First-principles data

TiSi2 in Fddd, Ge migration by the vacancy mechanism, on Si's site, paired with a vacancy of Si, axes a < b < c; RPBE on r2SCAN geometries (remark: not checked against measurements; activation energies built on it missed their lab check); in-plane migration barrier, (001) plane 0.58 eV; upper bound on the migration barrier for three-dimensional diffusion 0.74 eV; E_saddle,max (solute hops) − E_min (solute–vacancy pair) 0.45 eV
pentatitanium trisilicide (Ti5Si3) in P63/mcm, silver hopping between interstitial positions; RPBE on r2SCAN geometries (remark: not checked against measurements); migration energy along [001] 0.38 eV; 3D migration barrier 3.16 eV; formation energy of the highest transition state for Ag migration, referenced to bulk Ag 2.74 eV; true interstitial energy above the ground-state configuration on a host lattice site 0.22 eV; activation energy for migration as a true interstitial, with no stop on a host atom's site 0.15 eV